| formula | system | method | remark | result |
|---|---|---|---|---|
| a-In-Ga-O (cation ratio In:Ga = 1:5) | O atom (bonded to 1 In and 2 Ga; 3.69 Å from the defect) at interstitial H (charge -1; as a hydroxyl; nearest metals Ga at 2.3 Å, Ga at 2.8 Å, Ga at 2.8 Å, Ga at 2.8 Å and Ga at 3.2 Å) | DFT (r2SCAN) | such values missed their lab check; a learned potential made the glass; the structure isn't a minimum in HSE06; metals trap two of the electrons, and in HSE06 such forms are almost never as stable as charge +1 | ¹⁷O quadrupole coupling C_Q (eQV_zz/h) 4.78 MHz; quadrupolar asymmetry 0.36 |
| a-In-Ga-O (cation ratio In:Ga = 3:1) | O atom (bonded to 3 In and 1 Ga at 2.17 to 2.30 Å), melt-quench model no. 7, without defects | r2SCAN with semicore states | such values missed their lab check; a learned potential made the glass | ¹⁷O quadrupole coupling C_Q (eQV_zz/h) 4.10 MHz |
| a-Ga-Zn-O (cation ratio Ga:Zn = 1:1) | O atom (bonded to 2 Ga and 1 Zn; 3.96 Å from the defect) at interstitial H (charge +1; as a hydroxyl; nearest metals Zn at 2.4 Å, Ga at 2.4 Å, Zn at 2.4 Å, Ga at 2.6 Å and Zn at 3.0 Å) | HSE06 on r2SCAN geometries | such values missed their lab check; a learned potential made the glass | ¹⁷O quadrupole coupling C_Q (eQV_zz/h) 4.85 MHz |
| amorphous InGaZnO$_4$ quenched at 270 K/ps | O atom (bonded to 2 In, 1 Ga and 1 Zn; to 2 In and 1 Ga without the defect; 2.91 Å from the defect) at interstitial H (charge +1; as a hydroxyl; nearest metals Zn at 2.6 Å, In at 2.6 Å, In at 2.7 Å, Zn at 2.9 Å and Ga at 3.2 Å) | DFT (r2SCAN) | such values missed their lab check; a learned potential made the glass; includes a lasting rearrangement of the glass | ¹⁷O quadrupole coupling C_Q (eQV_zz/h) -2.86 MHz; quadrupolar asymmetry 0.30 |
| amorphous In-Ga-Zn-O (In:Ga:Zn = 4:1:1) | O atom (bonded to 4 In; 3.70 Å from the defect) at an O vacancy (charge +2; the missing O was bonded to 2 In and 1 Zn; nearest metals In at 2.3 Å, Zn at 2.4 Å, In at 2.6 Å, Zn at 2.9 Å and In at 3.1 Å) | LAK on r2SCAN geometries | such values missed their lab check; a learned potential made the glass | ¹⁷O quadrupole coupling C_Q (eQV_zz/h) -1.34 MHz |
| amorphous In-Ga-Zn-O (In:Ga:Zn = 1:3:2) | O atom (bonded to 1 In, 1 Ga and 2 Zn; 2.79 Å from the defect) at an O vacancy holding one H (charge -1; as H on metal; the missing O was bonded to 2 Ga and 1 Zn; nearest metals Ga at 1.6 Å, Zn at 1.7 Å, Ga at 1.9 Å, Ga at 2.9 Å and Zn at 3.4 Å) | HSE06 on r2SCAN geometries | such values missed their lab check; a learned potential made the glass; it may ionize in a larger cell; metals trap two of the electrons, and in HSE06 such forms are almost never as stable as charge +1; the sign means little, as η is near 1 | ¹⁷O quadrupole coupling C_Q (eQV_zz/h) 2.21 MHz |
| amorphous In-Ga-Zn-O (In:Ga:Zn = 1:1:2) | O atom (bonded to 1 In, 1 Ga and 1 Zn; 3.41 Å from the defect) at interstitial H (charge -1; as H on metal; nearest metals Zn at 1.6 Å, Ga at 1.7 Å, Ga at 3.5 Å, In at 3.5 Å and In at 3.6 Å) | DFT (r2SCAN) | such values missed their lab check; a learned potential made the glass; usually not the lowest form at this charge | ¹⁷O quadrupole coupling C_Q (eQV_zz/h) 4.84 MHz; quadrupolar asymmetry 0.80 |
| amorphous In-Ga-Zn-O (In:Ga:Zn = 1:2:1) | O atom (bonded to 1 In, 1 Ga and 1 Zn; 3.22 Å from the defect) at an O vacancy holding one H (charge -1; as H on metal; the missing O was bonded to 1 In and 2 Ga; nearest metals Ga at 1.9 Å, Ga at 1.9 Å, Zn at 3.0 Å, Ga at 3.1 Å and Ga at 3.2 Å) | LAK on r2SCAN geometries | such values missed their lab check; a learned potential made the glass; it may ionize in a larger cell; metals trap two of the electrons, and in HSE06 such forms are almost never as stable as charge +1; includes a lasting rearrangement of the glass | ¹⁷O quadrupole coupling C_Q (eQV_zz/h) 6.02 MHz |
| amorphous In-Ga-Zn-O (In:Ga:Zn = 2:3:1) | O atom (bonded to 1 In and 2 Ga; 2.71 Å from the defect) at an O vacancy holding one H (charge -1; as H on metal; the missing O was bonded to 1 In, 2 Ga and 1 Zn; nearest metals In at 1.6 Å, Ga at 2.0 Å, Ga at 2.1 Å, Zn at 2.7 Å and Ga at 3.5 Å) | LAK on r2SCAN geometries | such values missed their lab check; a learned potential made the glass; it may ionize in a larger cell; metals trap two of the electrons, and in HSE06 such forms are almost never as stable as charge +1 | ¹⁷O quadrupole coupling C_Q (eQV_zz/h) 5.65 MHz |
| amorphous In-Ga-Zn-O (In:Ga:Zn = 5:1:6) | O atom (bonded to 1 In and 3 Zn at 1.93 to 2.37 Å), melt-quench model no. 7, without defects | r2SCAN with semicore states | such values missed their lab check; a learned potential made the glass | ¹⁷O quadrupole coupling C_Q (eQV_zz/h) 3.13 MHz |
| a-In-Ga-O (cation ratio In:Ga = 1:1) | O atom (bonded to 2 In and 1 Ga; 3.17 Å from the defect) at interstitial H (charge -1; as a hydroxyl; nearest metals Ga at 2.3 Å, Ga at 2.5 Å, In at 2.5 Å, In at 3.2 Å and In at 3.2 Å) | HSE06 on r2SCAN geometries | such values missed their lab check; a learned potential made the glass; metals trap two of the electrons, and in HSE06 such forms are almost never as stable as charge +1; includes a lasting rearrangement of the glass | ¹⁷O quadrupole coupling C_Q (eQV_zz/h) 5.72 MHz |
| a-Ga-Zn-O (cation ratio Ga:Zn = 1:2) | O atom (bonded to 1 Ga and 3 Zn; to 1 Ga and 2 Zn without the defect; 2.61 Å from the defect) at an O vacancy holding one H (charge -1; as H on metal; the missing O was bonded to 4 Zn; nearest metals Zn at 1.7 Å, Zn at 2.0 Å, Zn at 2.3 Å, Zn at 2.7 Å and Zn at 3.3 Å) | DFT (r2SCAN) | such values missed their lab check; a learned potential made the glass; it may ionize in a larger cell; metals trap two of the electrons, and in HSE06 such forms are almost never as stable as charge +1; includes a lasting rearrangement of the glass; the sign means little, as η is near 1 | ¹⁷O quadrupole coupling C_Q (eQV_zz/h) 2.59 MHz; quadrupolar asymmetry 0.90 |